Calculated properties

Q: What does optB88-vdW//rev-vdW-DF2 give for the reaction Mo((CH3)3CN)2Cl2* + Al(CH3)3* → Mo((CH3)3CN)2Cl* + Al(CH3)3Cl* on Mo(110) (remark: the same calculation in rev-vdW-DF2 missed its lab check; only an estimate, as no saddle converged)?
A: The ETS − EIS, with the reactants adsorbed separately as the initial state is 0.97 eV.

Q: What does rev-vdW-DF2 give for the reaction Rh(Cp)* + O* → Rh(cyclo[CCHCHCHCH])* + OH* on Rh(111) (remark: this method missed its lab check)?
A: The ETS − EIS, with the reactants adsorbed separately as the initial state is 1.58 eV.

Q: What does rev-vdW-DF2 give for the reaction Ru(MeCp)2* + O* → Ru(MeCp)* + cyclo[C(CH3)(O)CHCHCHCH]* on Ru(0001) (remark: this method missed its lab check; only an estimate, as no saddle converged)?
A: The ETS − EIS, with the reactants adsorbed separately as the initial state is 0.93 eV.

Task: estimate the r2SCAN+rVV10//rev-vdW-DF2 result for the reaction MoH2Cp2* + H* → MoHCp2* + H2* on Si-terminated tetragonal MoSi2(112) (remark: the same calculation in rev-vdW-DF2 missed its lab check).
Answer: ETS − EIS, with the reactants adsorbed separately as the initial state 1.11 eV

Task: estimate the r2SCAN+rVV10//rev-vdW-DF2 result for the reaction Ir(CH2CHCH2)2* + O* → Ir(CH2CHCH2)(CH2CHCH)* + OH* on Ir(111) (remark: the same calculation in rev-vdW-DF2 missed its lab check; the barrier may be far too high, as the path may not begin at the reactant's lowest pose).
Answer: ETS − EIS, with the reactants adsorbed separately as the initial state 1.49 eV

Task: estimate the optB88-vdW//rev-vdW-DF2 result for the reaction Ti(N(CH3)2)N* + H* → TiN* + HN(CH3)2* on N/Ti-terminated TiN(100) (remark: the same calculation in rev-vdW-DF2 missed its lab check; the saddle is only one stage's, and another may be higher; DFT didn't follow the whole path).
Answer: ETS − EIS, with the reactants adsorbed separately as the initial state 1.15 eV

Task: estimate the r2SCAN+rVV10//rev-vdW-DF2 result for WOCl4* + AlH2* → WOCl3* + AlH2Cl* on W(110) (remark: the same calculation in rev-vdW-DF2 missed its lab check; close to its periodic image, so may depend on the cell's size; the barrier may be far too high, as the path may not begin at the reactant's lowest pose; only an estimate, as no saddle converged).
Answer: ETS − EIS, with the reactants adsorbed separately as the initial state 0.76 eV

Task: estimate the r2SCAN+rVV10//rev-vdW-DF2 result for the reaction of Al(N(CH3)2)2* with TaBr5* to form Al(N(CH3)2)2Br* and TaBr4* on Al-terminated Al3Ta(110) (remark: the same calculation in rev-vdW-DF2 missed its lab check; only an estimate, as no saddle converged; further bonds break past the saddle).
Answer: ETS − EIS, with the reactants adsorbed separately as the initial state 0.28 eV

Task: estimate the rev-vdW-DF2 result for the CH3C(CH)NC* + O* → CH3C(C)NC* + OH* step on the (111) surface of Ni (remark: this method missed its lab check).
Answer: ETS − EIS, with the reactants adsorbed separately as the initial state 1.20 eV

Q: What does optB88-vdW//rev-vdW-DF2 give for the surface reaction Al(CH3)3* + TiI4* → Al(CH3)3I* + TiI3* on the Al-terminated γ-TiAl(110) surface (remark: the same calculation in rev-vdW-DF2 missed its lab check; an adsorbed state has a lower form, perhaps behind a barrier; the saddle is only one stage's, and another may be higher; DFT didn't follow the whole path; the top lies below the separated reactants or products)?
A: The ETS − EIS, with the reactants adsorbed separately as the initial state is -0.76 eV.